First-principles data

We ran DFT-r2SCAN on an O atom (bonded to 1 In, 1 Ga and 1 Zn; 3.74 Å from the defect) at interstitial H (charge +1; as a hydroxyl; nearest metals Ga at 2.4 Å, Ga at 2.6 Å, In at 2.7 Å, In at 2.8 Å and Ga at 2.9 Å) in amorphous InGaZnO4 (cooled at 270 K/ps) (remark: not checked against measurements; a learned potential made the glass; without the cell's charged background, about 0.2 eV higher per unit of positive charge; with the core hole its sign may differ) and found that its initial-state oxygen 1s core-electron binding energy minus its mean value in the film without defects is 0.05 eV and its initial-state ΔBE(O 1s) vs. the same atom without the defect is 0.31 eV.
When the reaction [C4H9S]* + Ru(cymene)(chd) → [C4H9S]Ru(cymene)* + chd (Ru(cymene)(chd) = (1,3-cyclohexadiene)(p-cymene)ruthenium) at a full inhibitor layer of butanethiol (bound by BuSH → C4H9S* + ½ H2; 5.7 per nm²) on bare (0001) face of ruthenium (1.57 nm² surface unit cell, gas-phase pressure of 10 Pa) is calculated with transition-state theory on optB88-vdW//r2SCAN+rVV10 (remark: not checked against measurements; from a constrained structure, not a true saddle; with estimated vibrations), the log10 of the first-order rate constant for reaction of the adsorbed species, in s⁻¹, at 250 °C is -64.3.
When the gas-phase bond fission of CH<sub>2</sub>FBr yielding CH<sub>2</sub>Br + F is calculated with PBE0-D3(BJ)//ωB97X-D3(BJ) (remark: not checked against measurements), the dissociation energy at 0 K is 4.57 eV.
When an N DB with two Ga back bonds and one Al back bond near the Si<sub>3</sub>N<sub>4</sub>/Al<sub>0.25</sub>Ga<sub>0.75</sub>N interfaces on the polar faces (1.0 Å into the Al0.25Ga0.75N from interface 2, the N face, (000-1), of Al0.25Ga0.75N against Si3N4, total charge 0, reaction: N• + H2 → N-H + H) is calculated with DFT-r2SCAN (remark: one path at one site in one model; the bonds that change differ from those named; the released atom ends up bonded, not free; an end point may not be fully relaxed; more than one step, with one saddle converged; not checked against measurements), the energy at the top of the minimum-energy path relative to the unreacted neutral dangling bond and isolated H<sub>2</sub> is 0.82 eV.
We ran a collision-limit estimate on PBE0-D3(BJ) with Lindemann falloff on the gas-phase reaction Al(CH3CH(CH2)CH3)Cl2 → Al(CH3CH(CH2)CH3)Cl + Cl (remark: not checked against measurements) and found that its log10 of the upper-bound rate coefficient in s⁻¹ (300 °C, 100 Pa N<sub>2</sub> buffer gas) is -27.3.
When the O-loss step CH<sub>2</sub>C(O)CHC(CH<sub>2</sub>)O* → CH<sub>2</sub>CCHC(CH<sub>2</sub>)O* + O* on the ScSi(010) slab (Sc/Si-terminated, bulk cell edges c < a < b) is calculated with r2SCAN+rVV10//rev-vdW-DF2 (remark: the same calculation in rev-vdW-DF2 missed its lab check), the intrinsic activation energy of the surface step, from the adsorbed reactant is 1.86 eV.
When gaseous IrF5 is calculated with PBE0-D3(BJ), the dipole moment is 1.26 D, the HOMO level is -9.49 eV, the calculated ε<sub>LUMO</sub> − ε<sub>HOMO</sub> is 3.00 eV, the E<sub>ZPVE</sub> is 29.1 kJ mol⁻¹, the S° at T = 298 K is 371 J/(mol K) and the strongest infrared absorption peak, harmonic wavenumber is 684 1/cm.
We ran ωB97M-V/SMD//B3LYP-D4 on the intermediate in the aqueous cleavage of the Si-O bond of SiF2-O in the ring SiF2O(SiH2O) (a cluster model of strained SiO2) by F⁻ (3 further explicit waters, etchant at 1 mol/L, associative path; at this point: adduct) and found that its Wiberg bond order between the central Si and the leaving O is 0.48, its IAO partial charge of the central Si is 2.01 e and its partial charge on the leaving oxygen from intrinsic atomic orbital analysis is -1.02 e.
We ran transition-state theory on PBE0-D3(BJ) on the gas-phase reaction Zn(nBu)Cl → ZnHCl + C4H8 (C4H8: 1-butene) (remark: not checked against measurements) and found that its base-10 logarithm of the high-pressure limiting rate constant (in s⁻¹) at 200 °C is -9.5, its base-10 logarithm of the high-pressure limiting rate constant (in s⁻¹) at 300 °C is -5.6 and its base-10 logarithm of the high-pressure limiting rate constant (in s⁻¹) at 400 °C is -2.8.
When (cyclopentadienyl)tris(dimethylamido)hafnium adsorbed on a full inhibitor layer of bis(dimethylamino)dimethylsilane (bound by SiMe2(NMe2)2 + H* → SiC4H12N* + C2H7N; 1.7 per nm²), less one molecule per cell, on amorphous HfO2 with 6.7 OH per nm² (1.19 nm² cell) is calculated with optB88-vdW//r2SCAN+rVV10 (remark: not checked against measurements; one patch of a glass that a learned potential made), the molecular adsorption energy (negative if bound) is -1.72 eV.
We ran r2SCAN+rVV10//rev-vdW-DF2 on ZnI on the (110) surface of molybdenum (remark: the same calculation in rev-vdW-DF2 missed its lab check; a bond is so stretched that an adsorbate may be little more than its pieces) and found that its formation energy relative to Zn(s), HI(g) and H<sub>2</sub>(g) is -2.80 eV.
When the reaction SiH3* → SiH* + H2(g) (elimination from an adsorbed fragment; the group's H leaves with one of its own H atoms) at the two atoms of one dimer (Ge-SiH3 and Ge-H) on H-terminated Si(001)-(2×1) except at the reaction site (in-plane supercell area 2.36 nm²) is calculated with transition-state theory on ωB97M-V//r2SCAN+rVV10 (remark: not checked against measurements), the log10 of the rate constant in s⁻¹ at 400 °C is -3.2, the log10 of the rate constant in s⁻¹ at 600 °C is 0.6, the log10 of the rate constant in s⁻¹ at 800 °C is 3.0 and the log10 of the rate constant in s⁻¹ at 1000 °C is 4.7.
When aq. H<sub>2</sub>O<sub>2</sub> oxidation of GeH(GeH<sub>3</sub>)(SiH<sub>3</sub>)-SiH<sub>3</sub> (Ge-Si bond, SiGe cluster model) (stepwise oxidative pathway, 1 M etchant, 3 added explicit waters) is calculated with ωB97M-V/SMD//B3LYP-D4 (remark: this method missed its lab check), the reactant-complex free energy at 25 °C, referenced to the free reactants is 28.9 kJ mol⁻¹, the Gibbs energy of the reaction intermediate referenced to the infinitely separated reactants (after bond scission, with no group in its place, 25 °C) is 98.2 kJ mol⁻¹, the Gibbs energy of the second transition state relative to the separated reactants (Ge-O forms and O-O breaks, 25 °C) is 129.3 kJ/mol and the Gibbs free energy of the product complex relative to the separated reactants at 25 °C is -389.4 kJ mol⁻¹.
We ran DFT-HSE06 on polar orthorhombic (Pca21) HfO2 with Pb on 6.25% of the cation sites and compensating vacancies on 3.12% of the O sites (stress-free, one quasi-random Hf30Pb2O62 cell) and found that its ε<sub>r</sub>^S (static, mean) is 22.0, its static dielectric tensor component ε<sub>11</sub> at fixed strain, with 1 along the long axis a is 20.3, its static dielectric tensor component ε<sub>22</sub> at constant strain is 22.4 and its static relative permittivity ε<sub>r</sub> along the polar c-axis at constant strain is 23.3.
When the band of the wag of CH2 bonded to C and Si (mixed with the rock of CH3 bonded to C; one mode per cell) at the reacting site after the step Si-H* + Si(nPr)Cl3 → Si-Si(nPr)Cl2* + HCl on Si(100)-(2×1), with one H on each dimer atom (1.2 nm² cell) is calculated with rev-vdW-DF2 (remark: not checked against measurements; the product may have lower forms), the per-cell infrared absorption intensity for light polarized normal to the surface is 0.8 km/mol.
When the fragmentation of adsorbed Mo(CO)₄ into Mo(CO)₃ and CO adspecies on Si-terminated Mo₃Si(110) is calculated with harmonic transition-state theory on rev-vdW-DF2 (remark: this method missed its lab check on barriers; no saddle, as the path falls straight to the products), the log₁₀ of the forward rate constant k<sub>f</sub> (s⁻¹) at 200 °C is 8.8, the log₁₀ of the forward rate constant k<sub>f</sub> (s⁻¹) at 300 °C is 9.4, the log₁₀ of the forward rate constant k<sub>f</sub> (s⁻¹) at 400 °C is 9.8 and the log10 k<sub>b</sub> (s⁻¹ per site, unit coverages) at 300 °C is 2.1.
When the gas-phase reaction [Mg(tBu)2]2 → 2 Mg(tBu)2 is calculated with r2SCAN-D4//PBE0-D3(BJ) (remark: not checked against measurements), the dissociation enthalpy (T = 298 K) is 130.7 kJ mol⁻¹.
When Si on Ti's site in rutile TiO2 in P42/mnm is calculated with r2SCAN with HSE06 band edges + a polaron self-interaction correction (remark: a charge may not be stable; may be too deep; the host's gap is unsure; the carriers probably lie mostly on the host's atoms), the E(2+/1+) - E<sub>VBM</sub> is 0.26 eV and the E<sub>CBM</sub> - E(2+/1+) is 3.11 eV.
We ran rev-vdW-DF2 on an ordered monolayer of the thiol C12H26S (R-SH → RS* + H*, R = dodecyl, H* on a surface anion) on alpha-phase Al<sub>2</sub>O<sub>3</sub> with a clean exposed (0001) plane (molecular coverage 5.11 nm⁻², 1 per periodic cell) (remark: this kind of calculation missed its lab check; such changes were mostly too negative) and found that its ΔWF upon coating (vacuum-level offset, band bending not included) is 0.63 eV.
We ran ωB97M-V/SMD//B3LYP-D4 on the first transition state in the aqueous cleavage of the Si-H bond of Si(GeH3)2(OH)-H (a cluster model of SiGe) by F⁻ (3 further explicit waters, etchant at 1 mol/L, associative path; at this point: Si-F forms) and found that its Wiberg bond order between the central Si and the leaving H is 0.88, its IAO partial charge of the central Si is 0.89 e, its partial charge on the leaving hydrogen from intrinsic atomic orbital analysis is -0.18 e and its WBI(Si–F, forming) is 0.20.
We ran CCSD(T)//ωB97X-D3(BJ) on the gas-phase DEA reaction WOI + e⁻ → WO⁻ + I (remark: not checked against measurements; some of this molecule's thresholds have a large triples correction; includes a large, rough spin-orbit shift) and found that its 0 K thermochemical limit for the reaction is 2.02 eV.
We ran HSE06-D3(BJ)//r2SCAN+rVV10 on the reaction PH3(g) + CH3* → PH2* + CH4(g) (exchange with a surface group; the molecule's H atom bonds to the surface group's C atom, and the rest of the molecule stays on the surface) at a surface Al atom on otherwise adsorbate-free AlAs(110) surface (co-adsorbed H on an adjacent As, slab supercell with 1.36 nm² surface area per side) (remark: not checked against measurements) and found that its precursor-state adsorption energy before reaction (negative = bound) is -1.28 eV, its ΔE<sub>rxn</sub> from the separated reactants to the separated products is -0.71 eV, its reaction energy to the adsorbed product state, referenced to the separated reactants, before desorption is -1.04 eV and its ΔE<sub>des</sub> of the gaseous product is 0.33 eV.
When tricarbonyl(trimethylenemethane)ruthenium adsorbed on a full inhibitor layer of (tert-butyl)(dimethylamino)dimethylsilane (bound by SiMe2(tBu)(NMe2) + H* → SiC6H15* + C2H7N; 2.1 per nm²), less one molecule per cell, on amorphous SiO2 with 4.1 OH per nm² (1.45 nm² cell) is calculated with transition-state theory on r2SCAN+rVV10 (remark: not checked against measurements; one patch of a glass that a learned potential made; the slab has a lower form; with estimated vibrations), the Arrhenius desorption activation energy of the intact molecule at 250 °C is 0.55 eV, the log10 of the pre-exponential factor for molecular desorption in s⁻¹ at 250 °C is 17.6, the base-10 logarithm of the rate constant for desorption of the intact molecule in s⁻¹ at 150 °C is 11.0, the base-10 logarithm of the rate constant for desorption of the intact molecule in s⁻¹ at 250 °C is 12.3 and the base-10 logarithm of the rate constant for desorption of the intact molecule in s⁻¹ at 350 °C is 13.1.
When Zr-doped polar orthorhombic (Pca2_1) HfO<sub>2</sub> with Zr on 50% of cation sites, the dopants filling adjacent cation planes normal to the polar phase's c axis in turn (mechanically free Hf<sub>16</sub>Zr<sub>16</sub>O<sub>64</sub> cell, single-domain switching, spacer layers turning polar and polar layers nonpolar) is calculated with DFT (LDA) (remark: the same calculation in r2SCAN+rVV10 missed its lab check; another path to the same state is lower; real films switch at far lower fields), the forward intrinsic coercive field (maximum-slope estimate from the switching path) is 21.6 MV/cm and the intrinsic switching field from the maximum slope of the energy path, backward is 21.6 MV/cm.
We ran DFT-HSE06 on a vacancy–vacancy defect pair (V<sub>Ga</sub>–V<sub>As</sub>) in zinc-blende gallium monoarsenide (ground-state structure at each charge state q) and found that its E(0/2−) - E<sub>VBM</sub> is 0.78 eV, its dε(0/-2)/dP, referenced to the VBM is -80 meV/GPa and its linear pressure coefficient of E<sub>CBM</sub> − ε(0/-2) is 197 meV/GPa.
When Mo on In's site in zinc-blende InP in F-43m (with the pure elements as reservoirs) is calculated with r2SCAN+rVV10 with HSE06 band edges (remark: not checked against measurements), the defect formation enthalpy with the Fermi energy at midgap is 1.75 eV and the stable charge state q at midgap E<sub>F</sub> is 1 e.
We ran DFT-HSE06 on an undercoordinated Si site (three C neighbors, one dangling bond) to which H has been added near the boundary between Al<sub>2</sub>O<sub>3</sub> and 4H-SiC(0001) (0.9 Å deep in 4H-SiC, interface 1, Si-face (0001) 4H-SiC/Al<sub>2</sub>O<sub>3</sub>) (remark: one site in one model) and found that its M<sub>tot</sub> (spin) for charge state 0 is 0.00 μB.
We ran PBEsol on r2SCAN geometries on one impact of a neutral 14.3 eV Xe atom on uncovered Pt(111) substrate (angle to normal: 45°, impact parameters: 1.63 Å and 1.95 Å (two top-layer Pt atoms), slab temperature: 0 K, time: at max. force on projectile) (remark: not checked against measurements; one trajectory, not a mean) and found that its potential energy referenced to the undisturbed surface and a distant projectile is 4.23 eV.
When the reaction Mo(N(CH3)2)4* → Mo(N(CH3)2)3* + N(CH3)2* on Si-terminated hexagonal MoSi2(10-11) is calculated with RPBE//rev-vdW-DF2 (remark: this method puts whole depositions too far uphill), the reaction energy E<sub>rxn</sub>, non-interacting separate adsorbates is -1.63 eV.
When Al(N(CH<sub>3</sub>)<sub>2</sub>)2Cl → Al(N(CH<sub>3</sub>)<sub>2</sub>)Cl + N(CH<sub>3</sub>)<sub>2</sub> (all species adsorbed, Al<sub>3</sub>Sc(111), Al/Sc termination) is calculated with rev-vdW-DF2 (remark: this method missed its lab check), the intrinsic activation energy of the surface step, from the adsorbed reactant is 0.66 eV and the E<sub>TS</sub> − E(gas-phase reactant) is -1.47 eV.
When Zr on the Hf sublattice at the 180° domain boundary on (100) in polar orthorhombic Hf<sub>0.5</sub>Zr<sub>0.5</sub>O<sub>2</sub> (Pca2_1, No. 29) (same tetragonal pattern in both domains, no polar-layer offset, cation species alternating by plane along [001], defect charge 0, site (0, 0, 0) of the nonpolar parent cell, wall area per defect 51 Å², wall moving by the shift-inside path (O stays within its cation tetrahedron)) is calculated with HSE06 on r2SCAN+rVV10 geometries (remark: not checked against measurements; depends on the cell's width), the barrier to domain-wall motion in the defect-free reference, same wall area is 0.297 eV.
We ran r2SCAN on r2SCAN+rVV10 geometries on a Hf atom (in C6H18HfN3; bonded to 3 N, and to 2 N of the surface) of the adsorbed product of the step N-H* + Hf(NMe2)4 → N-Hf(NMe2)3* + HNMe2 on amorphous Si<sub>3</sub>N<sub>4</sub> with NH<sub>2</sub> and NH surface densities of 4.3 and 4.3 nm⁻², respectively (adsorption density 0.86 nm⁻²) (remark: one small patch, and a learned potential made the glass; the surface is metastable, as it has a lower form; the product may have lower forms) and found that its ground-state partial charge on Hf from Bader analysis is 2.39 e, its atoms-in-molecules (AIM) charge on Hf with the core vacancy present and its charge counted is 2.39 e and its core-hole-induced increase in the adsorbate's Bader electron count (overestimates CT) is 0.36.